First-principles data

O interstitial close to the Si(110)/SiO2 interface, 0.7 Å into the Si from interface 1, bonded to 2 Si at charge 0; HSE (remark: one site in one model; shallow levels aren't counted); equilibrium charge state for any Fermi level position in the Si gap 0.00 e
an O vacancy near the interface of Si4O5N2 on Si(001), 0.6 Å into the Si from interface 2, at a site bonded to 2 Si; TASK (remark: one site in one model; shallow levels aren't counted; a nearby site is lower; a lower state of another sort isn't counted); equilibrium charge state for any Fermi level position in the Si gap 0.00 e
dangling bond on nitrogen bridging two silicon atoms, with hydrogen introduced, near the interface of a Si3N4 film on (001)-oriented Si, 1.4 Å into the a-Si3N4 from interface 2; HISS (remark: one site in one model; shallow levels aren't counted; a lower structure may be missing); equilibrium charge state for any Fermi level position in the Si gap 0.00 e